Computed values

HfO(ClO₂)₂ in #24; HSE06, on the structure from r²SCAN, of the electrons alone, at long wavelengths; birefringence at the HSE06 level 0.067; n (HSE06) 1.711